Within r²SCAN, a Li atom occupying an Al lattice site (Li_Al) in Al₃Ru₂ (No. 139) (lowest-energy inequivalent site) is found to have a q_Bader(Li) of 0.83 e, a Li magnetic moment of 0 μB, a relaxation volume of -2.0 Å^3, a closest Li-Ru contact of 2.56 angstrom and a closest Li-Al contact of 2.63 angstrom.